At the TPSSh level, C4H5F3O3 (space group P-1) shows a calculated band gap of 6.27 eV.

At the r2SCAN+D3(BJ) level, antimony selenobromide (space group P3m1) (P3m1 configuration, 38% heteroatomic pairs) shows an energy relative to the P63mc order of 3.637 meV/atom.